Q: What does DFT-PBEsol give for wz-Zn0.67Mg0.33O alloyed with Se at an anion fraction of 4.17% (σ = 0, single SQS configuration, Zn32Mg16O46Se2) (remark: the same calculation in HSE06 missed its lab check)?
A: The computed band gap (counting any defect levels) is 1.2 eV.

Q: What does HSE06 on r²SCAN+rVV10 geometries give for Nd-doped layered hexagonal AlN (4.17% of cation sites, layers held flat) (σ = 0, single SQS configuration, Al46Nd2N48) (remark: this method missed its lab check; 4f levels left out)?
A: The computed band gap (counting any defect levels) is 4.3 eV.